crystal  space group  method  remark  result
RuRh<sub>4</sub>  R-3m  r2SCAN  -  total magnetic moment per atom 0.00 μ_B/atom
Fe<sub>4</sub>Ni<sub>5</sub>  I4/mmm  r2SCAN  -  lowest antisite pair formation energy 0.01 eV
Ba<sub>16</sub>Zr<sub>3</sub>Ti<sub>12</sub>WO<sub>48</sub>  R3m  r2SCAN  the magnetic order is undecided  total magnetic moment per atom 0.02 μ_B/atom
Mg<sub>2</sub>Rh<sub>3</sub>Si  P6<sub>3</sub>/mmc  r2SCAN  -  density ρ 7.05 g/cm^3; decomposition energy (negative if stable) 153 meV per atom; cohesive energy 4.68 eV atom⁻¹; total density of states (TDOS) at E<sub>F</sub> 0.56 per eV per atom